Simulation summary

Fe$_2$AgGe (P$\bar{3}$) was studied in r2SCAN meta-GGA (remark: the magnetic order is undecided), where its net magnetic moment μ equals 1.23 Bohr magnetons per atom. Within r²SCAN+rVV10, Bi$_2$SiSe$_5$ (Cmc2$_1$) is found to have a net magnetic moment μ of 0.00 Bohr magnetons per atom. Sr4SnRuO8 (strontium tin ruthenium oxide) (P4/mmm) was studied in r2SCAN meta-GGA (remark: the magnetic order is undecided), where its net magnetic moment μ equals 0.15 Bohr magnetons per atom. HfTa$_2$Sn$_3$ (Fmmm) was studied in r2SCAN meta-GGA, where its net magnetic moment μ equals 0.00 Bohr magnetons per atom. Cs$_5$Ag$_5$ZnAs$_4$ (P2$_1$/m) was studied in r²SCAN+rVV10, where its net magnetic moment μ equals 0.00 Bohr magnetons per atom. CaPtOF$_2$ (Ama2) was studied in r2SCAN meta-GGA, where its net magnetic moment μ equals 0.00 Bohr magnetons per atom. NbVAsP (P2$_1$/m) was studied in r2SCAN meta-GGA, where its net magnetic moment μ equals 0.00 Bohr magnetons per atom. Nb$_2$SiO$_5$ (P$\bar{1}$) was studied in r2SCAN meta-GGA, where its net magnetic moment μ equals 0.06 Bohr magnetons per atom. Within r2SCAN meta-GGA, La3Co4Ge4 (I4/mmm) is found to have a net magnetic moment μ of 0.00 Bohr magnetons per atom. CaFeN$_2$ (P2$_1$/c) was studied in r2SCAN meta-GGA, where its net magnetic moment μ equals 0.00 Bohr magnetons per atom. Within r2SCAN meta-GGA, LiTa$_{27}$O$_{27}$ (P4/mmm) is found to have a net magnetic moment μ of 0.00 Bohr magnetons per atom. Within r2SCAN meta-GGA, Zr$_3$O$_2$ (Ama2) is found to have a net magnetic moment μ of 0.00 Bohr magnetons per atom.